Computed values

r²SCAN on HSE06 geometries run on hafnium zirconium oxide (HfZrO₄) (No. 7), hydrogen interstitial paired with a strontium dopant on a hafnium site, polar orthorhombic phase, Hf and Zr in alternate (001) planes, charge 0, spin 1/2, about C1 symmetry, nucleus: Zr with 7 O at 2.02 to 2.31 Å, 2.1 Å from the atom with the most spin (remark: this charge is never the stable one; the isotropic part is numerically unsure by about 3 MHz; the isotropic part lacks core polarization; in a test radical the isotropic part was over 25% off the all-electron value) finished: ⁹¹Zr isotropic hyperfine coupling constant = 12.9 MHz
DD-PBE0 on HSE06 geometries run on m-ZrO₂, scandium dopant on a zirconium site paired with an aluminum dopant on a zirconium site, charge -1, spin 1/2, about C1 symmetry, nucleus: Zr with 7 O at 2.06 to 2.31 Å, 4.01 Å from the atom with the most spin (remark: this charge is never the stable one; the isotropic part is numerically unsure by about 3 MHz; the isotropic part lacks core polarization) finished: ⁹¹Zr isotropic hyperfine coupling constant = -0.61 MHz